Q: What does r2SCAN+U+rVV10 give for Cs2WBr2Cl4 [I4/mmm, no. 139]?
A: The distance to the next valence band of its spin is 0.00 eV.

Q: What does r2SCAN+U give for Ag5Cu3HP4O16 [C2/c, no. 15]?
A: The energy above hull is 7 meV/atom and the density is 5.35 g/cm³.

Task: estimate the r²SCAN result for Hg2ZnS3 [P3m1, no. 156].
Answer: bulk over shear modulus 3.40, longitudinal sound speed 3.65 km/s, transverse sound speed 1.68 km/s, mean sound speed 1.89 km/s, Debye temperature 196 K and minimum lattice thermal conductivity 0.47 W/(m K)

Task: estimate the r²SCAN result for Sr10MgRu4O20 [I4/m].
Answer: bulk over shear modulus 1.78, longitudinal sound speed 6.45 km/s, transverse sound speed 3.65 km/s, mean sound speed 4.06 km/s, Debye temperature 506 K and minimum lattice thermal conductivity 1.3 W/(m K)

Task: estimate the r2SCAN+U result for CsTl2V3F12 [R-3m, no. 166].
Answer: formation energy -2.94 eV/atom

Task: estimate the r²SCAN result for NbW6Mo5 [Immm, no. 71].
Answer: volume 15.9 Å³/atom

Task: estimate the r²SCAN result for kesterite Cu2BeSnSe4.
Answer: shear modulus 31.3 GPa, Young's modulus 81.4 GPa, Poisson ratio 0.30, density 5.50 g/cm³, hydrostatic bulk modulus 67.9 GPa and universal anisotropy index 0.68

Task: estimate the r²SCAN result for Yb2RuH6 [Fm-3m].
Answer: mean Bader basin volume (Yb) 15.5 Å³, mean Bader basin volume (Ru) 16.0 Å³ and mean Bader basin volume (H) 7.2 Å³